First-principles data

crystal	space group	functional	volume per atom [Å³/atom]
LuLi6Se8	Fm-3m	PET-OMat-S (machine-learned potential)	28.8
CuPdTa<sub>4</sub>	No. 123	PBEsol	16.1
BaMgAsH	P4/nmm	WC	22.3
ordered KTa<sub>0.5</sub>Nb<sub>0.5</sub>O<sub>3</sub>	No. 225	BEEF-vdW	13.2